Within DFT-r2SCAN, the (0 0 1) K₂Ag₂GeS₄ surface (Fddd) (20.7 Å thin film) is found to have a CBM depth below vacuum of 2.7 eV.